Calculated properties

compound, system, method, remark, mole fraction (at the temperature where the vapor pressure is 1 Torr)
gaseous Fe2(C4H14NSi2)4 in the saturated vapor over solid Fe2(C4H14NSi2)4 (C4H14NSi2 has SMILES C[SiH](C)[N-][SiH](C)C), "molecular crystal, space group P-1, 1 formula unit per primitive cell", PBE0-D4//rev-vdW-DF2, "the same calculation in rev-vdW-DF2 missed its lab check on differences between like compounds; melting and decomposition are ignored; this method overstates metal-organics' vapor pressures, on average over tenfold; the crystal's bond lengths may be wrong, to judge by measurements", 0.79
gaseous Be2Cl4 in the saturated vapor over solid BeCl2, "framework structure, space group I41/acd, 16 formula units per primitive cell", PBE0-D4//rev-vdW-DF2, the same calculation in rev-vdW-DF2 missed its lab check on differences between like compounds; melting and decomposition are ignored, 0.39
gaseous VC12H28O4 in the saturated vapor over solid V2(OiPr)8, "molecular crystal, space group P-1, 1 formula unit per primitive cell", r2SCAN+rVV10//rev-vdW-DF2, the same calculation in rev-vdW-DF2 missed its lab check on differences between like compounds; melting and decomposition are ignored, 1
gaseous Al2(C5H10N)2(Me)4 in the saturated vapor over solid Al2(C5H10N)2(Me)4 (C5H10N has SMILES [NH-]C1CCCC1), "molecular crystal, space group P41212, 4 formula units per primitive cell", PBE0-D4//rev-vdW-DF2, "the same calculation in rev-vdW-DF2 missed its lab check on differences between like compounds; melting and decomposition are ignored; this method overstates metal-organics' vapor pressures, on average over tenfold", 1